PET-MAD-S 1.6 (machine-learned potential) run on Ga6N2P2SbAs (P1) finished: bulk modulus = 89 GPa
PET-OMAD-S+D3(BJ) (machine-learned potential) run on H2InCl5 (No. 1) (remark: without LO-TO splitting) finished: highest zone-center phonon = 2472 cm⁻¹
PET-OMat-S (machine-learned potential) run on Y3LuAl4 intermetallic (No. 229) finished: shear modulus (Hill average) = 31.81 GPa, Young's modulus (Hill average) = 82.08 GPa, highest zone-centre vibration of the computed cell = 280.3 cm⁻¹, energy of mixing from YAl and LuAl in the Pm-3m structure = 2.389 meV/atom, Poisson's ratio (Hill average) = 0.290
r²SCAN run on Li5AgSb2O8 (No. 81) finished: shear modulus (Hill average) = 17.01 GPa, Young's modulus (Hill average) = 46.60 GPa, highest zone-centre vibration of the computed cell = 730.1 cm⁻¹, Poisson's ratio (Hill average) = 0.370, longitudinal speed of sound in a polycrystal = 4.279 km/s, transverse speed of sound in a polycrystal = 1.945 km/s
LDA run on lithium scandium bismuth oxide LiSc2BiO6 (No. 146) (remark: doubtful) finished: hole mass (harmonic mean over directions) = 2.602 m_e
PET-OMat-S+D3(BJ) (machine-learned potential) run on ordered Rb2Se0.5Te0.5 (No. 166) finished: elastic constant C44 = 6.53 GPa, Poisson's ratio (Hill average) = 0.317, longitudinal speed of sound in a polycrystal = 2.576 km/s, transverse speed of sound in a polycrystal = 1.335 km/s, elastic Debye temperature = 123.8 K
r²SCAN run on V3Cr5 intermetallic (No. 123) finished: volume = 11.9 Å³ per atom
r²SCAN run on molybdenum nickel phosphide MoNi2P2 (No. 164) finished: formation energy = -0.49 eV per atom
M06-SX run on α-cadmium sulphate, at 2 gigapascals finished: computed band gap = 5.97 eV
LDA run on L21 ZrNi2In finished: formation energy = -0.46 eV per atom
PBEsol run on Pd3Rh (Pm-3m) (remark: without LO-TO splitting) finished: highest zone-center phonon = 234 cm⁻¹
WC run on L12 trinickel aluminide, biaxial ε_∥ = +2.4%, (110) plane (remark: doubtful: the smearing may have much effect on the result) finished: magnetic moment = 0.16 μB per atom; vs observed: unstrained Ni3Al (Pm-3m): saturation moment per atom 0.0563 μB (magnetization measurement)
r²SCAN run on La2Bi2O4SeS (Pm) finished: formation energy = -2.21 eV per atom
rev-vdW-DF2 run on CsHSe (No. 6) finished: volume = 28.4 Å³ per atom
WC run on Au2AgZn intermetallic (No. 99) finished: density of states within about 0.2 eV of the Fermi level = 0.270 states/eV per atom, mean Fermi velocity = 11.33 10⁵ m/s
PBEsol run on zirconium niobium gallium carbide Zr3NbGa2C2 (No. 156), at the lattice parameters of Zr3NbAl2C2 finished: density of states within about 0.2 eV of the Fermi level = 0.358 states/eV per atom